{"compound": "V3Te", "space_group": "Pm-3n", "system": "Se substituting for Te, 1 in 8", "method": "DFT (PBEsol)", "average DOS within approximately ±0.4 eV of the Fermi level [states/eV per atom]": 0.640}
{"compound": "La₃PdSn₃Ge₂", "space_group": "P31m, #157", "system": "neutral palladium-on-germanium antisite defect, 27-atom cell", "method": "DFT (LDA)", "average DOS within approximately ±0.4 eV of the Fermi level [states/eV per atom]": 0.568}
{"compound": "Ba₂TaRuO₆", "space_group": "Fm-3m, #225", "system": "antimony substitutional on tantalum, 1 in 4", "method": "AM05", "average DOS within approximately ±0.4 eV of the Fermi level [states/eV per atom]": 0.393, "electron spin polarization in an energy window around EF [%]": -41.76, "cell spin magnetic moment [μ_B]": 4.326, "largest single-site spin moment (m_max) [μ_B]": 0.842}
{"compound": "Rh₄NiZnIn₂", "space_group": "P4/mmm, #123", "system": "tin substitutional on indium (site 2 of 2), 25% Sn", "method": "TM", "average DOS within approximately ±0.4 eV of the Fermi level [states/eV per atom]": 0.588, "electron spin polarization in an energy window around EF [%]": -45.06, "cell spin magnetic moment [μ_B]": 3.664, "largest single-site spin moment (m_max) [μ_B]": 0.973}
{"compound": "Mg₂Sc₃Pt₃", "space_group": "P6₃/mcm, #193", "system": "cobalt substitutional on platinum, 1 in 12", "method": "DFT (r2SCAN)", "average DOS within approximately ±0.4 eV of the Fermi level [states/eV per atom]": 0.658}
{"compound": "WMoRhAl5", "space_group": "P4/mmm", "system": "Cd substituting for Al (next to 6 Al, 2 Mo, 2 Rh and 2 W), 1 in 20", "method": "r2SCAN+SOC", "average DOS within approximately ±0.4 eV of the Fermi level [states/eV per atom]": 0.615}
{"compound": "HfZrN", "space_group": "P2/m, #10", "method": "DFT (r2SCAN)", "average DOS within approximately ±0.4 eV of the Fermi level [states/eV per atom]": 0.632, "GH [GPa]": 87.22, "Hill Young's modulus EH [GPa]": 223.7, "alloy formation enthalpy from the P-3m1 parent compounds Hf₂N and Zr₂N [meV atom⁻¹]": -0.245, "ν_VRH": 0.282, "speed of sound (longitudinal, polycrystalline) [km s⁻¹]": 5.401}
{"compound": "A15 V₃Co", "system": "germanium substitutional on vanadium, 1 in 24", "method": "DFT (PBEsol)", "average DOS within approximately ±0.4 eV of the Fermi level [states/eV per atom]": 1.001}
{"compound": "La3Sc2Ge3", "space_group": "P63/mcm", "system": "neutral Ge-on-Sc antisite, 32-atom cell", "method": "HISS", "average DOS within approximately ±0.4 eV of the Fermi level [states/eV per atom]": 0.593}
{"compound": "TiFeH", "space_group": "Pmma, #51", "method": "DFT (r2SCAN)", "remark": "doubtful: the cells may be in different spin or electronic states, so their differences needn't come from the stated change", "average DOS within approximately ±0.4 eV of the Fermi level [states/eV per atom]": 0.541, "GH [GPa]": 92.46, "Hill Young's modulus EH [GPa]": 240.1}
{"compound": "Ca₂RhPd₃Ge₄", "space_group": "P-4m2, #115", "system": "neutral calcium vacancy defect, 40-atom cell", "method": "mBEEF", "average DOS within approximately ±0.4 eV of the Fermi level [states/eV per atom]": 0.429}
{"compound": "CaCu₆Sb₄", "space_group": "P3, #143", "system": "neutral native antimony interstitial, 33-atom cell", "method": "DFT (LDA)", "average DOS within approximately ±0.4 eV of the Fermi level [states/eV per atom]": 0.376}